DFT results

## Ba₂TiPdO₆ (space group Fm3̄m), using the Ba₂ZrPdO₆ cell parameters
r²SCAN results
mean nearest-neighbour distance: 2.198 angstrom
avg. NN distance at the Ti site (6 neighbors): 2.015 angstrom

## InB₃P₄ (space group R3m), under an applied pressure of 10 GPa
GGA-PBEsol results
volume: 13.1 Å3/atom

## Y2ScSi6 (space group P6/mmm)
LDA results
remark: doubtful
DOS within ~0.2 eV of EF: 0.591 states/eV per atom

## Ba4SeTe3 (space group Pmmm), -2.4% biaxial strain in the (001) plane
r2SCAN+D4 results
calculated band gap: 1.86 eV

## 2H-WS₂, shear strain of +4.5% between the [0001] and [11̄00] directions
rev-vdW-DF2 results
lowest Γ-point phonon frequency excluding acoustic modes (imaginary reported as negative): 20.36 cm⁻¹

## Ag₂PbSnCl₆ (space group R3)
HSE06 results
electron effective mass: 0.88 mₑ

## TiCuZnSn (space group Pmmm)
optB88-vdW results
DOS within ~0.2 eV of EF: 0.452 states/eV per atom
mean magnitude of the group velocity on the Fermi surface: 4.504 10⁵ m/s

## NiAgPb₄ (space group P4/mmm)
OFR2 results
DOS within ~0.2 eV of EF: 0.531 states/eV per atom

## ordered In₀.₈Al₀.₂As (space group R3m)
PET-OMAD-S (machine-learned potential) results
formation energy per atom: -0.23 eV per atom

## Al4P2AsSb (space group R3m)
r²SCAN results
formation energy per atom: -0.53 eV per atom

## CoCu2Ag2 (space group P3m1), at 16 GPa
GGA-PBEsol results
volume: 13.3 Å3/atom

## MgLa₂SiO₆ (space group R3̄), using the MgY₂SiO₆ cell parameters
GGA-PBEsol results
calculated smallest valence-to-conduction band gap at the same k-point: 3.946 eV

## Cs₂LiAlCl₆ (space group Fm3̄m), (111) biaxial strain, ε = +2.25%
HSE06+BSE results
EB of the lowest-lying direct exciton: 0.893 eV
index of refraction n at a wavelength of 589 nm accounting for electron-hole attraction: 1.855

## Al₆PAs₅ (space group C222)
GGA-PBEsol results
volume: 22.4 Å3/atom

## RbNa₂Sc₃Se₆ (space group Cm)
r²SCAN results
calculated smallest valence-to-conduction band gap at the same k-point: 2.298 eV

## CaAl2Si2-type BaMg2As2 (space group P-3m1)
HSE06 results
calculated band gap: 1.69 eV

## LuO₃ (space group Cmcm), (001) biaxial strain, ε = -1%
GGA-PBEsol results
lowest Γ-point phonon frequency excluding acoustic modes (imaginary reported as negative): -241.6 cm⁻¹

## MnPt8 (space group I4/mmm), +6.75% shear strain between [100] and [001]
r2SCAN+rVV10 results
magnetic moment: 0.56 μ_B/atom

## CsInS₂ (space group R3̄m)
HSE06 results
electron effective mass: 0.23 mₑ

## HfTaN (space group Cmmm)
r²SCAN results
formation energy per atom: -1.11 eV per atom

## ordered CdS₀.₇₅Se₀.₂₅ (space group I4/mmm), uniaxially strained by -1% along [100]
GGA-PBEsol results
DOS within ~0.2 eV of EF: 0.148 states/eV per atom
strain energy: 0.726 meV atom⁻¹
uniaxial tensile stress (negative in compression): -1.155 GPa

## In₅Ga₂P₇ (space group R3m)
PET-OMAD-S (machine-learned potential) results
volume: 23.9 Å3/atom

## In4GaAsSb4 (space group Imm2)
GGA-PBEsol results
volume: 32.1 Å3/atom

## CaNi2PdZn2 (space group P-3m1)
r²SCAN results
volume: 16.0 Å3/atom